DFT results

Calculations on trigonal calcium zirconate(11-20) surface (P3m1, no. 156) (3.5 Å thick film) with DFT-PBEsol yield a computed Eg of 3.72 eV.
Calculations on trigonal Cd1 S2 Se1 Zn2 (P3m1, no. 156) with DFT-PBEsol yield a computed Eg of 0.64 eV.